Simulation summary

1. cubic MnMgRb₂F₆ (Fm3̄m): r²SCAN+U D_calc 4.24 g cm⁻³, formation energy ΔE_cp relative to the most competing phases -1 meV per atom
2. monoclinic Mo₄NbN₃ (C2/m): DFT (LDA) D_calc 9.49 g cm⁻³, formation energy ΔE_cp relative to the most competing phases 82 meV per atom, DOS at E_F 0.58 per eV per atom
3. rhombohedral boron nitride: DFT-r2SCAN D_calc 2.22 g cm⁻³, formation energy ΔE_cp relative to the most competing phases -1220 meV per atom, cohesive energy 6.87 eV per atom [measured: density = 2.25 g/cm³ (rhombohedral); BN (phase not stated): cohesive energy = 309 kcal/mol]
4. monoclinic HfY₂N₃ (C2/m): DFT-r2SCAN D_calc 8.22 g cm⁻³, formation energy ΔE_cp relative to the most competing phases 2 meV per atom, cohesive energy 6.81 eV per atom, DOS at E_F 0.17 per eV per atom